Calculated properties

When the GaAl2PSb2 (010) surface [Cm, no. 8] (4.2 Å film) is calculated with HSE, the calculated band gap is 2.19 eV.